amorphous InGaZnO4 quenched at 270 K/ps, O atom (bonded to 3 In and 1 Zn at 1.96 to 2.34 Å), sample 1, generated by quenching, no defect introduced; LAK on r²SCAN geometries (remark: such values missed their lab check; a learned potential made the glass); ¹⁷O quadrupolar coupling constant C_Q: -3.29 MHz